{"compound": "CdPTe3", "space_group": "R-3", "method": "DFT (PBE)", "remark": "doubtful: it includes the strain energy of another functional's geometry", "ΔEf [eV atom⁻¹]": -0.06}
{"compound": "HgGa5", "space_group": "P-6m2", "method": "DFT (LDA)", "ΔEf [eV atom⁻¹]": 0.09}
{"compound": "Ti3Co3Ge2Si", "space_group": "P-6", "method": "r²SCAN+rVV10", "remark": "doubtful: it includes the strain energy of another functional's geometry", "ΔEf [eV atom⁻¹]": -0.62}
{"compound": "Ba2ScNbO6", "space_group": "Amm2", "method": "DFT (PBE)", "remark": "doubtful: it includes the strain energy of another functional's geometry", "ΔEf [eV atom⁻¹]": -3.05}
{"compound": "InGaSbAs", "space_group": "R3m", "method": "DFT (PBEsol)", "ΔEf [eV atom⁻¹]": -0.08}
{"compound": "TiWO5", "space_group": "Pmn2_1", "method": "DFT (PBEsol)", "ΔEf [eV atom⁻¹]": -2.51}
{"compound": "GaScO3", "space_group": "R-3", "method": "SevenNet-0 (machine-learned potential)", "ΔEf [eV atom⁻¹]": -2.69}
{"compound": "HfPtSe4", "space_group": "P-3m1", "method": "DFT (LDA)", "ΔEf [eV atom⁻¹]": -0.86}